Calculated properties

compound, symmetry, method, result
TiTaCo2, "P4/mmm, tetragonal", EAM (force field), VRH shear modulus G 45.20 GPa; E_VRH 122.8 GPa; elastic stiffness coefficient c11 201.5 GPa; elastic stiffness coefficient c12 82.01 GPa; elastic stiffness coefficient c13 156.1 GPa; elastic stiffness coefficient c33 200.8 GPa
TlGaTe2 (thallium gallium telluride), "R-3m, rhombohedral", PET-OMat-S (machine-learned potential), VRH shear modulus G 7.62 GPa; E_VRH 21.05 GPa; elastic stiffness coefficient c11 41.13 GPa; elastic stiffness coefficient c12 31.00 GPa; elastic stiffness coefficient c13 20.36 GPa; elastic stiffness coefficient c33 42.49 GPa
ordered PtGe0.5Si0.5, "Pm, monoclinic", PET-OMat-S (machine-learned potential), VRH shear modulus G 45.49 GPa; E_VRH 123.7 GPa
InGaAlSb3, P3m1, PET-OMat-S (machine-learned potential), VRH shear modulus G 22.55 GPa; E_VRH 57.41 GPa; elastic stiffness coefficient c11 75.29 GPa; elastic stiffness coefficient c12 27.10 GPa; elastic stiffness coefficient c13 22.83 GPa; elastic stiffness coefficient c33 83.67 GPa
ZrTaAlC, "P-3m1, trigonal", PET-OMat-S (machine-learned potential), VRH shear modulus G 97.08 GPa; E_VRH 237.7 GPa; elastic stiffness coefficient c11 264.7 GPa; elastic stiffness coefficient c12 77.05 GPa; elastic stiffness coefficient c13 86.95 GPa; elastic stiffness coefficient c33 263.1 GPa
ordered Mg0.2Hg0.8S, "I-4m2, tetragonal", PBEsol, VRH shear modulus G 16.01 GPa; E_VRH 44.07 GPa; elastic stiffness coefficient c11 88.02 GPa; elastic stiffness coefficient c12 39.00 GPa; elastic stiffness coefficient c13 53.39 GPa; elastic stiffness coefficient c33 67.79 GPa
MnFeNi6, "P4/mmm, tetragonal", MACE-MPA-0 (machine-learned potential), VRH shear modulus G 99.38 GPa; E_VRH 255.3 GPa; elastic stiffness coefficient c11 289.1 GPa; elastic stiffness coefficient c12 151.0 GPa; elastic stiffness coefficient c13 153.3 GPa; elastic stiffness coefficient c33 282.5 GPa
Pb3Hf2SnO9, "P3m1, trigonal", MACE-MPA-0 (machine-learned potential), VRH shear modulus G 64.75 GPa; E_VRH 166.7 GPa; elastic stiffness coefficient c11 240.0 GPa; elastic stiffness coefficient c12 93.92 GPa; elastic stiffness coefficient c13 76.59 GPa; elastic stiffness coefficient c33 205.7 GPa